Simulation summary

Nb-doped MgZnO₂ (Pmc2₁) with 3.12% of the Mg sites replaced by Nb (6.6×10²⁰ cm⁻³), chemically ordered alloy, periodic neutral impurities, r2SCAN lattice of the undoped host, spin-orbit coupling neglected by r²SCAN (remark: not checked against measurements) => shift of the valence band edge on doping (aligned at the host's cores) -0.015 eV, spectral weight kept by the valence band edge 93 %, share of the valence band edge on Nb 0.0 %, spin splitting of the valence band edge (minority minus majority) 0.002 eV, shift of the conduction band edge on doping (aligned at the host's cores) -0.042 eV, spectral weight kept by the conduction band edge 98 %